DFT results

vdW-DF2 predicts that MgFePd6 (Fmm2) has a density of electronic states g(E) within roughly 0.4 eV on either side of the Fermi level of 0.936 states/eV per atom, a spin polarisation near the Fermi level of -28.23 % and a maximum spin magnetic moment on a single atom of 3.131 μ_B. HSE06 predicts that BaIrRhO6 (P312) (remark: doubtful) has a computed electronic band gap of 0.34 eV. PET-OMat-S (machine-learned potential) predicts that W₂Al₃C₅ (R3̄m) has a lowest zone-center optical phonon frequency (negative if imaginary) of 67.45 cm⁻¹. SevenNet-0 (machine-learned potential) predicts that Zr3Ru3GeSi2 (P-62m) has an E_f of -0.89 eV/atom.